First-principles data

According to r2SCAN, CuAlSeTe in Cc, #9 has a hole mass (harmonic mean over directions) of 0.356 m_e.